First-principles data

CsKInBi (space group R3m), at 0.5 GPa by AK13 → harmonic average of the effective mass of holes over crystal directions 1.111 m_0